First-principles data

Crystal & Space group & Theory & Refractive index at 589 nm (along a) & Refractive index at 589 nm (along b) & Refractive index at 589 nm (along c) \\
\hline
AuK₄Br₃ & Cmmm & r2SCAN+rVV10 shifted to the HSE06 gap & 1.82 & 1.82 & 1.85 \\